HSE06 with charge correction, band edges from PBE+U corrected to HSE06 run on Ca in a 250 nm thick Ga21In15N36 layer doped to 3 × 10¹⁶ cm⁻³ finished: energy level above the valence-band maximum (VBM) = 0.4775 eV
r2SCAN+rVV10 run on marcasite-type RuAs2 (Pnnm), (101) surface finished: surface formation energy = 1.65 J/m²
r²SCAN run on La-Ir-In-Sn compound LaIrInSn2 (P4/nmm, No. 129) finished: net spin moment = 0.00 μB/atom
r2SCAN+rVV10 run on spinel MgAl2S4 finished: formation enthalpy = -1.40 eV atom⁻¹